Computed values

crystal	symmetry	case	theory	remark	result
Sc3Hf4Zr4	Immm	(110) surface, 7.7 Å film	TASK	-	DOS near E_F (about ±0.2 eV) 1.371 states/eV per atom
Mg₂PdAu₈ (001)	C2/m, no. 12	12.4 Å slab	r2SCAN+rVV10	-	DOS near E_F (about ±0.2 eV) 0.283 states/eV per atom
MoRu₆ (100)	C2/m, no. 12	8.4 Å slab	MS1	-	DOS near E_F (about ±0.2 eV) 1.033 states/eV per atom
CrB-type VB (100)	Cmcm, no. 63	9.0 Å slab	SCAN+rVV10	-	DOS near E_F (about ±0.2 eV) 0.607 states/eV per atom
SrNi2Si2N	I4/mmm	(100) surface, 5.7 Å film	r²SCAN	-	DOS near E_F (about ±0.2 eV) 0.421 states/eV per atom
Sn (110)	Pa-3, no. 205	8.5 Å slab	DFT-LDA	-	DOS near E_F (about ±0.2 eV) 0.515 states/eV per atom
Sc₆MnAs₂ (10-10)	P-62m, no. 189	18.7 Å slab	DFT-LDA	-	DOS near E_F (about ±0.2 eV) 0.836 states/eV per atom
TaRuRhGe	-	thin film exposing the (100) face, t ≈ 8 Å, outermost Rh atoms replaced with Ir	HSE	-	DOS near E_F (about ±0.2 eV) 0.447 states/eV per atom
Sc₄ZrRu₅ (110)	P4/mmm, no. 123	9.0 Å slab	v2-sregTM	-	DOS near E_F (about ±0.2 eV) 0.933 states/eV per atom
IrBi₂ (001)	C2/m, no. 12	11.7 Å slab	r²SCAN	-	DOS near E_F (about ±0.2 eV) 0.397 states/eV per atom
Mg5Zn4	I4/mmm	(100) surface, 4.4 Å film	GGA-PBEsol	-	DOS near E_F (about ±0.2 eV) 0.482 states/eV per atom
Sr₃CaZn₂ (110)	P4/mmm, no. 123	10.9 Å slab	HSE	-	DOS near E_F (about ±0.2 eV) 0.791 states/eV per atom
Ba₄Sr₂Ca₃	C2/m, no. 12	-	r²SCAN	-	DOS near E_F (about ±0.2 eV) 1.506 states/eV per atom
Fe2PtPdNi2	P4/mmm	(110) surface, 7.4 Å film	r2SCAN+rVV10	-	DOS near E_F (about ±0.2 eV) 0.944 states/eV per atom; spin polarization near E_F -60.59 %; maximum local spin moment 3.355 Bohr magnetons
Ca₂Pd₂Au₃ (001)	C2/m, no. 12	19.2 Å slab	HISS	-	DOS near E_F (about ±0.2 eV) 0.245 states/eV per atom
Ti2NiAl	I4/mmm	(100) surface, 10.3 Å film	optPBE-vdW	-	DOS near E_F (about ±0.2 eV) 1.093 states/eV per atom
MgYNi2Si2	P-3m1	(10-10) surface, 10.5 Å film	r2SCAN+rVV10	-	DOS near E_F (about ±0.2 eV) 0.626 states/eV per atom
CaPtAl₂	-	thin film exposing the (11-20) face, thickness: approx. 9 Å, indexing: ordered cell, substitution: Ga for outermost Al	r²SCAN	-	DOS near E_F (about ±0.2 eV) 0.431 states/eV per atom
Mg₂LaY₂	Cmcm, no. 63	-	vdW-DF-C09	-	DOS near E_F (about ±0.2 eV) 1.207 states/eV per atom
Zr₃Cu₄Al₂ (001)	C2/m, no. 12	14.1 Å slab	r²SCAN	-	DOS near E_F (about ±0.2 eV) 0.784 states/eV per atom
CaPd₄Bi₂ (100)	P4₂/mnm, no. 136	4.0 Å slab	GGA-PBEsol	-	DOS near E_F (about ±0.2 eV) 0.866 states/eV per atom
V₂Rh₃	Immm, no. 71	-	HSE	-	DOS near E_F (about ±0.2 eV) 0.685 states/eV per atom
Ru₃CoNi₂ (010)	Cm, no. 8	5.2 Å slab	r²SCAN	-	DOS near E_F (about ±0.2 eV) 1.198 states/eV per atom; spin polarization near E_F -11.89 %; maximum local spin moment 1.978 Bohr magnetons
Sc₄PtNi₃	R-3m, no. 166	-	HSE12s	-	DOS near E_F (about ±0.2 eV) 0.533 states/eV per atom
NbRu3Co2Al4	P4mm	(110) surface, 4.2 Å film	r²SCAN	-	DOS near E_F (about ±0.2 eV) 0.702 states/eV per atom; spin polarization near E_F -12.99 %; maximum local spin moment 1.833 Bohr magnetons
LaIr₂In₂ (100)	I4/mmm, no. 139	8.6 Å slab	BEEF-vdW	-	DOS near E_F (about ±0.2 eV) 0.668 states/eV per atom
Zr₂Nb₂Pd (101)	I4/mmm, no. 139	13.1 Å slab	GGA-PBEsol	-	DOS near E_F (about ±0.2 eV) 1.001 states/eV per atom
ScGaAl	-	(001) film, about 8 Å thick (on the ordered crystal's own axes)	r²SCAN	-	DOS near E_F (about ±0.2 eV) 0.500 states/eV per atom
V₂Pd (100)	P4/nmm, no. 129	5.9 Å slab	r2SCAN+D3(BJ)	doubtful	DOS near E_F (about ±0.2 eV) 0.674 states/eV per atom; spin polarization near E_F 42.43 %; maximum local spin moment 2.071 Bohr magnetons
Au3Ge2	P-1	(010) surface, 10.5 Å film	r²SCAN	-	DOS near E_F (about ±0.2 eV) 0.383 states/eV per atom
Zr₆CO₂	-	thin film exposing the (10-10) face, ~15 Å thick, indexed on the ordered crystal's axes	HSEsol	-	DOS near E_F (about ±0.2 eV) 0.547 states/eV per atom
YScSb₂ (10-10)	P-3m1, no. 164	14.5 Å slab	DFT-LDA	-	DOS near E_F (about ±0.2 eV) 0.188 states/eV per atom